Calculated properties

Measurements on BaTiO3 (tetragonal, P4mm) find a smallest direct gap of 3.13 eV (single crystal, 298 K, from k^2 extrapolation, optical absorption edge). When BaTiO3 (space group No. 11) is calculated with LC-ωPBE, the theoretical smallest direct gap is 11.24 eV.